First-principles data

- 4H-SiC (space group P63mc), interstitial O next to interstitial O, 4H polytype, charge -1, spin 1/2, about C1 symmetry, nucleus: C with 4 Si at 1.84 to 2.00 Å and 1 O at 2.10 Å, with the most spin: PBEsol on HSE06 geometries (remark: this charge is never the stable one) ¹³C isotropic hyperfine parameter a$_{iso}$ 62.4 MHz, ¹³C anisotropic hyperfine parameter b (A∥ = a + 2b) 31.2 MHz, site spin magnetisation (Voronoi-cell integration) 0.309 electrons